First-principles data

Mn3Al10 (P63/mmc), Co substituting for Al (12-fold site), 1 in 20 / vdW-DF2 (remark: doubtful: it includes the strain energy of another functional's geometry) / substitutional energy: 0.09 eV
tetragonal TaNi intermetallic (P4/nmm), Ta-site vanadium, 1 in 16 / DFT-HSE06 / substitutional energy: 0.49 eV
monoclinic strontium tin fluoride (Sr$_{2}$SnF$_{8}$) (C2/m), Nb$_\text{Sn}$ defect, 1 in 4 / DFT-r2SCAN / substitutional energy: -2.59 eV
Sn2Ge5Se2Te5 (Cm), I substituting for Se (next to 6 Ge), 1 in 6 / WC (remark: doubtful: it includes the strain energy of another functional's geometry) / substitutional energy: 0.61 eV
tetragonal hafnium zirconium carbide (HfZr$_{2}$C$_{3}$) (I4/mmm), O$_\text{C}$ defect (next to 4 Hf and 2 Zr), 1 in 15 / DFT-r2SCAN (remark: doubtful) / substitutional energy: -4.33 eV
triclinic Ge$_{2}$SnTe$_{4}$ (P$\bar{1}$), Bi$_\text{Ge}$ defect, 1 in 10 / SG4 (remark: doubtful: it includes the strain energy of another functional's geometry) / substitutional energy: -0.05 eV
orthorhombic GeSi$_{6}$C (Amm2), Sb$_\text{Ge}$ defect, 1 in 4 / SCAN+rVV10 (remark: doubtful: it includes the strain energy of another functional's geometry) / substitutional energy: 1.03 eV
tetragonal SrPd$_{4}$In$_{6}$ intermetallic (I$\bar{4}$2m), Zn$_\text{Pd}$ defect, 1 in 12 / DFT-r2SCAN / substitutional energy: 0.93 eV
orthorhombic Ca$_{3}$SiO (Imma), Se$_\text{Si}$ defect, 1 in 6 / DFT (LDA) (remark: doubtful: it includes the strain energy of another functional's geometry) / substitutional energy: -0.82 eV
triclinic cadmium mercury zinc selenide (CdHgZn$_{2}$Se$_{4}$) (P1), In$_\text{Zn}$ defect (site 2 of 2), 1 in 8 / DFT-HSE06 (remark: doubtful: it includes the strain energy of another functional's geometry) / substitutional energy: 1.24 eV
Heusler AlCu$_{2}$Sc, Ta$_\text{Sc}$ defect, 1 in 8 / N12 (remark: doubtful: it includes the strain energy of another functional's geometry) / substitutional energy: 1.05 eV
L12 Fe$_{3}$Ge, Be$_\text{Fe}$ defect, 1 in 24 / DFT-HSE06 (remark: doubtful) / substitutional energy: 0.33 eV
Rb5Hg19 (I4/m), Au substituting for Hg (4-fold site), 1 in 19 / DFT-r2SCAN / substitutional energy: 0.01 eV
pyrochlore Mn$_{2}$Sc$_{2}$O$_{7}$, Y$_\text{Sc}$ defect, 1 in 8 / DFT-PBEsol / substitutional energy: -0.37 eV
monoclinic Ti$_{2}$Hf$_{2}$GeSi$_{7}$ (C2), As$_\text{Ge}$ defect, 1 in 4 / vdW-DF3-opt2 (remark: doubtful: it includes the strain energy of another functional's geometry) / substitutional energy: -0.37 eV
Al4Zr2C5 (R-3m), F substituting for C (next to 3 Al and 3 Zr), 1 in 20 / DFT-r2SCAN / substitutional energy: -2.83 eV
2H-CuAlO2 (P63/mmc), Cd substituting for Cu, 1 in 8 / BEEF-vdW (remark: doubtful: it includes the strain energy of another functional's geometry) / substitutional energy: 1.33 eV
TiAl2 (I41/amd), Mn substituting for Al (next to 8 Al and 4 Ti), 1 in 16 / DFT-PBEsol / substitutional energy: 0.70 eV
ScFeCo2Sb2 (Pmn21), Pt substituting for Fe, 1 in 4 / DFT-PBEsol / substitutional energy: -0.05 eV
tetragonal Ta$_{6}$Mo intermetallic (I4/mmm), Ta-site vanadium (site 2 of 3), 1 in 30 / DFT-r2SCAN / substitutional energy: 0.16 eV
PdAu9Ag2 (P4/mmm), Pt substituting for Au (site 3 of 4), 1 in 36 / r2SCAN+SOC (remark: doubtful: it includes the strain energy of another functional's geometry) / substitutional energy: 0.16 eV
Ti2B3 (C2/c), C substituting for B (site 3 of 3), 1 in 30 / DFT-r2SCAN / substitutional energy: 0.47 eV
A15 IrNb$_{3}$, Re$_\text{Nb}$ defect, 1 in 24 / r2SCAN+rVV10 / substitutional energy: 0.54 eV
rhombohedral calcium titanium antimonide (CaTiSb$_{2}$) (R$\bar{3}$m), Nb$_\text{Ti}$ defect, 1 in 7 / DFT-PBEsol / substitutional energy: 0.99 eV
cubic TiNb$_{3}$ intermetallic (Fm$\bar{3}$m), Sc$_\text{Ti}$ defect, 1 in 8 / DFT-HSE06 / substitutional energy: 0.46 eV
stannite CZTSe, Pt$_\text{Sn}$ defect, 1 in 4 / DFT-HSE06 (remark: doubtful: it includes the strain energy of another functional's geometry) / substitutional energy: 2.34 eV
rhombohedral magnesium tantalum manganese nitride (Mg$_{4}$Ta$_{3}$MnN$_{8}$) (R$\bar{3}$m), F$_\text{N}$ defect (next to 3 Mg and 3 Ta), 1 in 16 / DFT-HSE06 (remark: doubtful: it includes the strain energy of another functional's geometry) / substitutional energy: 0.31 eV
Ru5CuAl6 (C2/m), Si substituting for Al (next to 6 Al, 2 Cu and 6 Ru), 1 in 12 / DFT-PBEsol / substitutional energy: -0.57 eV
tetragonal silver tetraiodomercurate (Ag$_{2}$HgI$_{4}$) (P$\bar{4}$2m), Au$_\text{Hg}$ defect, 1 in 4 / DFT (LDA) / substitutional energy: 1.75 eV
tetragonal Ga$_{2}$ZnSiAs$_{4}$ (I$\bar{4}$2m), Cd$_\text{Ga}$ defect, 1 in 10 / MACE-MPA-0 (machine-learned potential) / substitutional energy: 0.78 eV
L12 TiPd3 (Pm-3m), Ga substituting for Ti, 1 in 8 / DFT-PBEsol / substitutional energy: 0.21 eV
monoclinic Sn$_{3}$ZrS$_{4}$Se$_{4}$ (C2/m), I$_\text{S}$ defect (next to 2 Sn and 1 Zr), 1 in 8 / DFT-HSE06 (remark: doubtful: it includes the strain energy of another functional's geometry) / substitutional energy: 0.27 eV